1. Ni2AgCu5(110) in Pmm2, orthorhombic, thickness t = 8.3 Å: HSE06 calculated band gap 0.00 eV
2. TiRuRhAl(110) in F-43m, cubic, thickness t = 8.5 Å: r²SCAN density of states within about 0.2 eV of the Fermi level 0.465 states/eV per atom
3. RbMnCl2Br in I4/mcm, tetragonal: TASK calculated widest gap near the Fermi level 4.856 eV, calculated gap between filled and empty levels 4.856 eV
4. CsTiTe2 in C2/c, monoclinic: r²SCAN (remark: doubtful) hole mass (harmonic mean over directions) 4.426 m_e